According to r2SCAN, a Ga atom (bonded to 5 O; 2.14 Å from the defect) at an O vacancy holding one H (charge +1; as H on metal; the missing O was bonded to 3 Ga; nearest metals Ga at 1.6 Å, Ga at 2.1 Å, Ga at 2.7 Å, Ga at 2.8 Å and In at 3.3 Å) in amorphous InGaZnO4 (cooled at 3 K/ps) (remark: not checked against measurements; a learned potential made the glass; includes a lasting rearrangement of the glass; without the cell's charged background, about 0.2 eV higher per unit of positive charge; with the core hole its sign may differ) has a Ga 1s BE shift (initial state only) vs. mean Ga BE of the defect-free film of 0.14 eV and a Ga 1s binding energy shift without final-state effects, relative to the same atom in the absence of the defect of 0.05 eV.